First-principles data

Hf3B2N (space group P-3m1), +1.2% uniaxial strain along [0001] / rev-vdW-DF2 / density of states within about 0.2 eV of the Fermi energy 0.300 states/eV per atom
Mg₃La₃NiPd₂ (space group No. 189), (101̄0) biaxial strain, ε = +2% / r2SCAN+SOC / density of states within about 0.2 eV of the Fermi energy 0.746 states/eV per atom
Cr3Si-type V₃Ni, (001) biaxial strain, ε = +1.2% / PBEsol / density of states within about 0.2 eV of the Fermi energy 1.527 states/eV per atom / energy relative to the unstrained structure 4.708 meV per atom / mean in-plane stress σ∥ (positive = tensile) 5.110 GPa
Rh7Ge (space group Pmm2) / AM05 / density of states within about 0.2 eV of the Fermi energy 1.265 states/eV per atom
Fe4MnAl2 (space group R-3m), at 2 GPa / MS-B86bl / density of states within about 0.2 eV of the Fermi energy 0.615 states/eV per atom / spin polarization near EF -16.83 % / largest local spin magnetic moment μ_spin 2.761 μB
Cu₆Sn (space group No. 166), +2.25% biaxial strain in (101̄0), no Poisson relaxation / r2SCAN / density of states within about 0.2 eV of the Fermi energy 0.293 states/eV per atom / mean in-plane stress σ∥ (positive = tensile) 5.882 GPa
SnZrSe₃Te (space group No. 6) / rev-vdW-DF2 / density of states within about 0.2 eV of the Fermi energy 0.202 states/eV per atom
TiAgSi₂ (space group No. 129) / LAK / density of states within about 0.2 eV of the Fermi energy 0.431 states/eV per atom
Fe3Co4Si (space group P4/mmm) / TM / density of states within about 0.2 eV of the Fermi energy 0.658 states/eV per atom / spin polarization near EF -46.52 % / largest local spin magnetic moment μ_spin 2.833 μB
Cd₂WNbN₄ (space group No. 187) / TPSS / density of states within about 0.2 eV of the Fermi energy 0.360 states/eV per atom
FeRh₂In₃ (space group No. 123) / PBEsol (remark: not the ground state) / density of states within about 0.2 eV of the Fermi energy 0.797 states/eV per atom / spin polarization near EF -48.15 % / GH 49.81 GPa / E_Hill 133.5 GPa / c11 184.8 GPa / c12 135.1 GPa
SrMg2Hg6 (space group Immm), +1.2% biaxial strain in the (001) plane / HSE06 / density of states within about 0.2 eV of the Fermi energy 0.307 states/eV per atom / energy relative to the unstrained structure 1.257 meV per atom / mean in-plane stress σ∥ (positive = tensile) 0.676 GPa
MnCr (space group No. 129) / PBEsol+SOC / density of states within about 0.2 eV of the Fermi energy 1.286 states/eV per atom
RhCu7 (space group Fm-3m), +2% biaxial strain in the (001) plane, other dimensions held / r2SCAN+rVV10 / density of states within about 0.2 eV of the Fermi energy 0.443 states/eV per atom / energy relative to the unstrained structure 10.51 meV per atom / mean in-plane stress σ∥ (positive = tensile) 6.856 GPa
TaAu5 (space group P4/mmm), -0.75% uniaxial strain along [100] / LDA / density of states within about 0.2 eV of the Fermi energy 0.470 states/eV per atom / energy relative to the unstrained structure 0.452 meV per atom / uniaxial stress (tension positive) -1.096 GPa
VCd3 (space group Pm-3m), -1.5% uniaxial strain along [110] / PBEsol (remark: not the ground state; doubtful: the cells may be in different spin or electronic states, so their differences needn't come from the stated change) / density of states within about 0.2 eV of the Fermi energy 0.645 states/eV per atom / average electron speed at the Fermi level 3.017 10⁵ m/s / largest local spin magnetic moment μ_spin 0.000 μB / energy relative to the unstrained structure -12.06 meV per atom / uniaxial stress (tension positive) -0.883 GPa